Computed values

band alignment (HSE06, as a correction to r²SCAN+rVV10) predicts that the (01-12) surface plane of CdGeO3 ilmenite (against: water) has a CBM energy above the H⁺/H₂ level at pH 7 (HSE06) of -0.25 eV, a VBM offset below the O₂/H₂O redox level at pH 7 (HSE06) of 2.45 eV and a limiting margin by which the HSE06 band edges straddle the water redox potentials at pH 7 of -0.25 eV.
band alignment (HSE06, as a correction to r²SCAN+rVV10) predicts that the (010) surface plane of wurtzite-kesterite Ag2ZnSiS4 has a CBM energy above the H⁺/H₂ level at pH 7 (HSE06) of 0.34 eV, a VBM offset below the O₂/H₂O redox level at pH 7 (HSE06) of 1.43 eV and a min(HER margin, OER margin) at pH = 7 (HSE06, most stable surface) of 0.34 eV.
band alignment (HSE06, as a correction to r²SCAN+rVV10) gives the (001) surface of ZnAs (Pbca) (remark: edges about 0.4 eV higher on a face of like energy) a CBM energy above the H⁺/H₂ level at pH 7 (HSE06) of 0.13 eV, a VBM offset below the O₂/H₂O redox level at pH 7 (HSE06) of -0.44 eV and a min(HER margin, OER margin) at pH = 7 (HSE06, most stable surface) of -0.44 eV.
band alignment (HSE06, as a correction to r²SCAN+rVV10) predicts that the (010) surface plane of Li2MgSiO4 (#7) has a CBM energy above the H⁺/H₂ level at pH 7 (HSE06) of 3.87 eV, a VBM offset below the O₂/H₂O redox level at pH 7 (HSE06) of 1.86 eV and a min(HER margin, OER margin) at pH = 7 (HSE06, most stable surface) of 1.86 eV.
band alignment (HSE06, as a correction to r²SCAN+rVV10) predicts that the (11-1) surface plane of ordered BeGeAs0.5P1.5 (#5) (remark: about 0.3 eV more on a face of like energy) has a CBM energy above the H⁺/H₂ level at pH 7 (HSE06) of -0.13 eV.
band alignment (HSE06, as a correction to r²SCAN+rVV10) gives the (010) surface plane of Na2MgSiO4 (#7) (remark: about 0.4 eV more on a face of like energy) a CBM energy above the H⁺/H₂ level at pH 7 (HSE06) of 3.15 eV.
band alignment (HSE06, as a correction to r²SCAN+rVV10) gives the (001) surface of stannite Cu2ZnSiTe4 (I-42m) (remark: about 0.3 eV less on a face of like energy) a CBM energy above the H⁺/H₂ level at pH 7 (HSE06) of 0.28 eV.
band alignment (HSE06, as a correction to r²SCAN+rVV10) predicts that the (11-20) surface plane of CdGaSbS (#160) has a CBM energy above the H⁺/H₂ level at pH 7 (HSE06) of -0.10 eV, a VBM offset below the O₂/H₂O redox level at pH 7 (HSE06) of -0.23 eV and a min(HER margin, OER margin) at pH = 7 (HSE06, most stable surface) of -0.23 eV.